Calculated properties

compound & symmetry & case & theory & remark & VBM depth below vacuum [eV] & measured \\
\hline
orthorhombic CsO3Cl (100) surface & Pmn2_1, no. 31 & 6.6 Å thin film & GGA-PBEsol & - & 6.29 & - \\
GeSb2Se2Te2 & - & neutral Ge vacancy (V(Ge)) in a sheet, cell size N_atoms = 28 & optB88-vdW & doubtful & 6.00 & - \\
orthorhombic GeSi3 (100) surface & Pmn2_1, no. 31 & 5.9 Å film with H-terminated surfaces & SCAN & - & 5.34 & - \\
β-zirconium chloronitride & - & freestanding sheet, layer count 3 & vdW-DF-cx & - & 6.66 & - \\
trigonal MgZnSSe (11-20) surface & P3m1, no. 156 & 12.1 Å thin film & PBE0@PBE & - & 7.12 & - \\
gallium monophosphide & - & slab cut parallel to the (10-10) plane, thickness: approx. 10 Å & GGA-PBEsol & - & 5.23 & - \\
trigonal In2GaAlP4 (11-20) surface & P3m1, no. 156 & 10.1 Å thin film & DFT-LDA & - & 5.53 & - \\
rhombohedral K5Cl3Br2 (11-20) surface & R-3m, no. 166 & 9.0 Å thin film & GGA-PBEsol & - & 5.69 & - \\
orthorhombic Si3C (100) surface & Pmn2_1, no. 31 & 10.0 Å thin film & PW91 & - & 4.89 & - \\
3R-MoSSe & - & freestanding sheet, layer count 2 & optB88-vdW & doubtful & 4.70 & - \\
trigonal CaMg2Bi2 (0001) surface & P-3m1, no. 164 & 22.8 Å thin film & PBE0@PBE & - & 4.36 & - \\
RbKBrI & P4/mmm & (110) surface, 7.1 Å film & HSE03 & - & 6.42 & - \\
boron monophosphide & - & freestanding sheet & SCAN & - & 5.29 & - \\
alpha-PbO2-type GeO2 & Pbcn & (001) surface, 7.2 Å film & GGA-PBE & - & 7.57 & - \\
trigonal InAl3P4 (11-20) surface & P3m1, no. 156 & 5.9 Å thin film & GGA-PBE & - & 5.68 & - \\
tetragonal zirconium oxide (100) surface & - & 9.1 Å thin film & HSE & - & 6.02 & - \\
monoclinic Sn4S5Se3 & Pm, no. 6 & freestanding sheet, layer count 2 & LAK & doubtful & 6.44 & - \\
InGaS2 & P3m1 & sheet, 3 layers & PBE+D2 & doubtful & 5.75 & - \\
GeBiSbTe4 & - & neutral Te vacancy (V(Te)) (next to 3 Bi and 3 Ge) in a sheet, cell size N_atoms = 28 & PBE0@PBE & doubtful: the step to a band edge, which was taken from another method's bands, may not hold here & 5.49 & - \\
stishovite (silicon(IV) oxide) & P4_2/mnm, no. 136 & (100) surface plane, 10.5 Å thin film & LAK & - & 9.14 & SiO2 (amorphous): ionisation energy 9.4 eV \\
trigonal AuScSSe & P3m1, no. 156 & freestanding sheet, 1-layer slab & vdW-DF-cx & doubtful & 5.09 & - \\
tellurium-I (0001) surface & - & 6.0 Å thin film & GGA-PBEsol & - & 5.41 & Te (P3121): ionisation energy 4.9 eV (photoemission threshold) \\
orthorhombic In2GaP3 (010) surface & Imm2, no. 44 & 6.1 Å thin film & WC & - & 5.05 & - \\
rhombohedral Ga3Al2P2As3 (11-20) surface & R3m, no. 160 & 8.0 Å thin film & GGA-PBE & - & 5.23 & - \\
monoclinic silver diphosphide (001) surface & P2_1/c, no. 14 & 14.2 Å thin film & GGA-PBEsol & - & 5.22 & - \\
monoclinic WMo2S6 & Cm, no. 8 & freestanding sheet, 1-layer slab & DFT-LDA & - & 6.09 & - \\
Si3H & - & sheet & DFT-LDA & - & 4.99 & - \\
cubic ruthenium ditelluride (001) surface & Pa-3, no. 205 & 12.9 Å thin film & PBE0@PBE & - & 5.79 & - \\
LuScNi2Sb2 & R3m & (11-20) surface, 4.3 Å film & r²SCAN & - & 3.70 & - \\
Hf2SnS6 & - & neutral Sn-on-S antisite (Sn(S)) (next to 2 Hf and 1 Sn) in a sheet, cell size N_atoms = 27 & r²SCAN & doubtful: the k-points may have missed a band edge, or a crossing of bands & 5.47 & - \\
monoclinic ZrPt2Se3Te3 & Cm, no. 8 & freestanding sheet, 1-layer slab & r2SCAN+D3(BJ) & doubtful & 4.70 & - \\
GaAlN2 & P3m1 & (11-20) surface, 7.9 Å film & HSE06@PBE & - & 6.57 & - \\